DFT results

LiGe2N3 in Cmc2_1, orthorhombic, C_N center
functional: r2SCAN, against HSE06's band edges
defect's donor level, below the conduction-band bottom: 3.88 eV
dopant acceptor level above the valence-band top: 1.88 eV
defect's deepest level, from the nearer band edge: 1.88 eV

CdV7F16 in Immm
functional: r2SCAN+U
remark: the magnetic order is undecided
largest atomic moment: 2.30 μB
magnetisation: 0.11 T
lead of parallel spins over the best other order: -3 meV per magnetic atom

InCrNbO7 in R-3
functional: r2SCAN+rVV10
shear modulus: 31 GPa
Young's modulus: 77 GPa

Tl2Sr(SeO4)2 in R-3m
functional: r2SCAN+rVV10
density: 6.30 g/cm³
energy above competing phases: -7 meV/atom
cohesive energy: 4.07 eV/atom

MgAs2 in I4_122, tetragonal
functional: r²SCAN
density: 3.98 g/cm³
energy above competing phases: 46 meV/atom
cohesive energy: 2.91 eV/atom

Ti13W2O32 in Pmm2, orthorhombic
functional: r2SCAN+U
density: 4.91 g/cm³
energy above competing phases: 47 meV/atom

Hg2(HF)(OH)2F2 in P2_1, monoclinic
functional: r2SCAN+rVV10
density: 6.90 g/cm³
energy above competing phases: 40 meV/atom
cohesive energy: 2.94 eV/atom

SrTiN2 in P4/nmm, tetragonal
functional: revTPSS
density: 4.67 g/cm³

Cs2MgAuAs in P63/mmc
functional: r²SCAN
density: 4.87 g/cm³
energy above competing phases: 130 meV/atom
cohesive energy: 2.39 eV/atom

AgBi8Sc7(BO3)16 in P-1, triclinic
functional: r2SCANh
computed band gap with spin-orbit coupling: 1.54 eV

BeAl2C2 in P6_3/mmc, hexagonal
functional: HSE
computed least direct gap: 2.35 eV

CaMg2Se3 in P-3m1
functional: r2SCAN+rVV10
binding energy of a hydrogen-like donor: 39.9 meV
orbital radius of a hydrogen-like donor: 12.1 Å
static permittivity that screens a point charge: 14.6

FeW4(N3)23NF in P1, triclinic
functional: r2SCAN+rVV10
volume: 14.2 Å³/atom

Fr2Pd3Se4 in Fmmm, orthorhombic, neutral V_Se center, Se-rich limit
functional: r²SCAN
formation energy: 2.42 eV

pyrochlore Pb2Pr2O7
functional: r²SCAN
density: 8.18 g/cm³
energy above competing phases: -108 meV/atom

RaTiO3 in R3m, rhombohedral, (10-11)-oriented surface
functional: r2SCAN+rVV10
remark: may be polar
surface energy: 1.45 J/m2

BaAu3Ga4 in P4/mmm
functional: r²SCAN
bulk modulus: 73 GPa

KSbO3-type Bi3Mn3O11
functional: r²SCAN
largest atomic moment: 2.45 μB
magnetisation: 0.50 T
lead of parallel spins over the best other order: 35 meV per magnetic atom

Cs2LiMgAsSe in C2/m, monoclinic
functional: G0W0@r2SCAN
computed band gap by G0W0: 2.83 eV

layered hexagonal MgMoN2
functional: the study of doping limits (r2SCAN+rVV10, against HSE06's band edges)
p-type doping limit above the valence-band top: -2.30 eV
n-type doping limit below the conduction-band bottom: -0.35 eV

LaPd3Be2 in P6/mmm, hexagonal, reaction: uptake_O2
functional: the RPA on a reaction (on r2SCAN's orbitals)
energy given off on taking up O2 by the RPA: 11.67 eV per molecule

AlAsO4 in I41md
functional: r2SCAN+rVV10
formation energy: -2.23 eV/atom
experiment: AlAsO4 (P3121): formation enthalpy -1431.1 kJ/mol (298.15 K)

PbLu15W7TcO48 in P1, triclinic
functional: r2SCANh
energy above competing phases: 20 meV/atom

La4FeIr5 in Pmna, orthorhombic
functional: r²SCAN
largest atomic moment: 2.93 μB
magnetisation: 0.00 T
size of the spin polarisation at Fermi level: 0.00 %
lead of parallel spins over the best other order: -32 meV per magnetic atom

Cu5S3 in C2/m, monoclinic, (110)-oriented surface
functional: GGA-PBEsol
remark: perhaps lowered by a distortion
surface energy: 0.35 J/m2

ordered Zr0.5Ti0.5Te2 in P2/m, monoclinic
functional: r2SCAN+rVV10
shear modulus: 20 GPa
Young's modulus: 49 GPa

Cu12Hg5CdIn11BS30 in P1, triclinic
functional: r2SCANh
density: 5.29 g/cm³
energy above competing phases: 31 meV/atom

Ba4Ni2Ir3In in P2/m, monoclinic
functional: r²SCAN
shear modulus: 10 GPa
Young's modulus: 27 GPa

monoclinic cupric oxide, (10-1)-oriented surface
functional: r2SCAN+U+rVV10
ionization potential: 5.76 eV
experiment: CuO (C2/c): ionisation energy 5.3 eV

CaHf4N6 in Cmcm, orthorhombic, (130)-oriented surface
functional: GGA-PBEsol
surface energy: 1.54 J/m2

Ca3Pb4S7 in R3
functional: r2SCAN+rVV10
formation energy: -1.44 eV/atom

IrCu3 in Pmmn, orthorhombic
functional: r²SCAN
magnetic moment: 0.00 μB/atom